Q: What does PBEsol give for the perovskite modification of SrTiO3 ((111) film at 0% biaxial strain, space group Cc, pseudocubic axes a ≤ b ≤ c) (remark: the same calculation in PBEsol on the r2SCAN+rVV10 structure missed its lab check; its symmetry isn't settled)?
A: The a-axis high-frequency permittivity ε∞ is 6.15, the ε∞ (E ∥ b) is 6.18 and the high-frequency relative permittivity parallel to the c axis is 6.16.